clean Ir(111), surface Ir atom (bonded to H and 9 Ir; level with the adsorbate-free surface's top heavy atom; one of 2 alike) beside reacted SiHMe3 (split into C3H9Si (on Ir) and H (on Ir)), adsorbed at a surface density of 0.98 × 10¹⁴ per cm²
functional: r2SCAN on r2SCAN+rVV10 geometries
remark: other products may be lower
ground-state partial charge on Ir from Bader analysis: -0.03 e
q_Bader(Ir) with the core hole (hole charge included): -0.19 e